First-principles data

crystal  space group  system  theory  density of states within about 0.2 eV of the Fermi energy [states/eV per atom]  strain energy per atom [meV atom⁻¹]  half-trace of the in-plane stress tensor (compression negative) [GPa]
AlHfTi6  P-6m2, hexagonal  (0001) plane strained biaxially by -0.5%  mBEEF  0.812  0.989  -1.068